| formula | case | functional | remark | thermochemical reaction threshold ΔE(0 K) [eV] |
|---|---|---|---|---|
| gas-phase dissociative ionization e⁻ + SiF(NMe2)2 → SiF(NMe2) + NMe2⁺ (rearranged) + 2 e⁻ | - | ωB97M-V//ωB97X-D3(BJ) | not checked against measurements | 7.48 |
| gas-phase dissociative ionization e⁻ + Ta(CH2SiMe3)Cl4 → Ta(CH2SiMe3)Cl3 + Cl⁺ + 2 e⁻ | - | ωB97M-V//ωB97X-D3(BJ) | not checked against measurements | 16.83 |
| gas-phase dissociative ionization e⁻ + AsCl2(SMe) → AsCl2 + SMe⁺ (rearranged) + 2 e⁻ | - | CCSD(T)//ωB97X-D3(BJ) | not checked against measurements | 10.37 |
| gas-phase dissociative ionization e⁻ + MoCl5(OSiMe3) → MoCl4(OSiMe3) + Cl⁺ + 2 e⁻ | - | B2GP-PLYP-D3(BJ)//ωB97X-D3(BJ) | not checked against measurements | 14.51 |
| gas-phase dissociative ionization e⁻ + PdCl2(cod) → PdCl2 + cod⁺ + 2 e⁻ | cod: 1,5-cyclooctadiene | ωB97M-V//ωB97X-D3(BJ) | not checked against measurements | 11.19 |
| gas-phase dissociative ionization e⁻ + AsH(NEtMe)2 → As(NEtMe)2⁺ + H + 2 e⁻ | - | ωB97M-V//ωB97X-D3(BJ) | not checked against measurements | 8.57 |
| gas-phase ion-pair process e⁻ + Nb(CF3)Cl4 → NbCl4⁺ + CF3⁻ + e⁻ | - | B2GP-PLYP-D3(BJ)//ωB97X-D3(BJ) | not checked against measurements | 7.51 |
| gas-phase reaction SnH3(hmds) + e⁻ → SnH3⁻ + hmds | hmds: bis(trimethylsilyl)amido | r2SCAN-D4//ωB97X-D3(BJ) | not checked against measurements | 1.26 |
| gas-phase dissociative electron attachment e⁻ + WCl5(NHtBu) → WCl4(NHtBu)⁻ + Cl | - | B2GP-PLYP-D3(BJ)//ωB97X-D3(BJ) | not checked against measurements | -0.58 |
| gas-phase dissociative ionization e⁻ + GaH2(NMe2) → GaH2 + NMe2⁺ (rearranged) + 2 e⁻ | - | CCSD(T)//ωB97X-D3(BJ) | not checked against measurements | 9.30 |
| gas-phase dissociative electron attachment e⁻ + GaCpMe2 → GaMe2⁻ + Cp | - | CCSD(T)//ωB97X-D3(BJ) | not checked against measurements | 1.99 |
| gas-phase dissociative ionization e⁻ + Co(EtCp)(OH) → Co(EtCp) + OH⁺ + 2 e⁻ | - | ωB97M-V//ωB97X-D3(BJ) | not checked against measurements | 17.21 |